Simulation summary

At the OFR2 level, I2 Sn3 Te2 (C2/m) shows an energy of formation of -0.43 eV/atom.

According to PBEsol0, Lu1 Na1 O2 (P6₃/mmc) has a calculated band gap of 5.87 eV.